Calculated properties

Li2PtGe2 in R-3m by PBEsol => net spin moment 0.00 μ_B/atom
CoCrO3 (01-12) in #148 by r2SCAN => surface energy 1.65 J/m^2
KSbTe2 in #166 by r²SCAN+rVV10 => incompressibility 31 GPa
TaNbS4 in #187 by r²SCAN, for the best-conducting or the mean polarisation => ħω at interband Im ε = 1 (best-conducting or mean polarization) 1.68 eV, first plasmon energy Ep (best-conducting or mean polarisation) 1.10 eV
PbSeO3 in P21/m by DD-r²SCANH with spin-orbit coupling => theoretical band gap Eg 4.72 eV; vs experiment: band gap 3.17 eV
BaZnSiS4 in #40 by r²SCAN+rVV10 => static relative permittivity 8.1
GeOs2SiS4 in #1 by r2SCAN => enthalpy of formation -0.32 eV per atom
Ag2Cd2GaAlTe3Se3 in #1 by Meep, on r²SCAN with the gap of HSE06 => wire-grid polarizer extinction ratio at 248 nm 59.5 dB, transmission of the wire grid at 248 nm 40 %
rocksalt TmS by r2SCAN => Allen-Dynes logarithmic average frequency ωln calculated with the r2SCAN functional 11.2 meV, λL (clean limit, r2SCAN) 36 nm, ξ0 (clean limit, r2SCAN) 186 nm, r2SCAN superconducting gap anisotropy on the Fermi surface 59 %, λ⟨ω²⟩ (r2SCAN) 203 meV²
TlCuHfTe3 in Pnma by r²SCAN+rVV10 => incompressibility 35 GPa
AuS in #12 by r²SCAN+rVV10 => modulus of rigidity 13 GPa, tensile modulus 34 GPa
BaPdP2O7 in #12 by HSE06 => theoretical band gap Eg 3.58 eV
AlNbO3 in #12 by r2SCAN => V/N 11.1 Å^3/atom
Lu3Au3Sb4 in I-43d by HSE06 => theoretical band gap Eg 0.97 eV
Li2O in I41/amd by r2SCAN => static relative permittivity 5.1; vs experiment: Li2O (Fm-3m): static permittivity 8.1 (single crystal, 298 K)
LiIn3Ta2O6 in #193 by r²SCAN+rVV10 => reflectance contrast between polarisations at 633 nm 79 points